At the r2SCAN-L level, Sb substituting for Nb (SbNb) in Nb$_2$C [P$\bar{3}$m1, #164] (substituted fraction x = 1/18) shows a density of states within about 0.4 eV of the Fermi level of 0.394 states/eV per atom. According to DFT-PBEsol, the (10$\bar{1}$1) face of CoNi$_2$Al$_2$ [R$\bar{3}$m, #166] (film thickness 9.1 Å) has a density of states within about 0.2 eV of the Fermi level of 0.951 states/eV per atom, a spin polarisation near the Fermi level of -11.04 % and a largest spin moment on one atom of 0.218 μB. At the PET-OMat-S (machine-learned potential) level, the (010) surface of Sr2MgPt2Sn3 [Cm] (11.1 Å film) shows a surface energy of 0.79 J/m². According to DFT (LDA), CaAu$_2$GaGe [P4/nmm, #129] has a density of states within about 0.4 eV of the Fermi level of 0.410 states/eV per atom. According to r2SCAN-L, Sc2Hf2Co3 [R-3m] has a density of states within about 0.4 eV of the Fermi level of 0.555 states/eV per atom. According to DFT (LDA), Ca$_5$Ge$_3$O [Fmmm, #69] has a density of states within about 0.4 eV of the Fermi level of 0.553 states/eV per atom. At the PBEsol+DMFT level, Mn$_2$Fe$_2$Co [R3m, #160] shows a calculated band gap of 0.00 eV. At the DFT-HSE06 level, LaRuSn [C2/m, #12] shows a density of states within about 0.2 eV of the Fermi level of 0.283 states/eV per atom.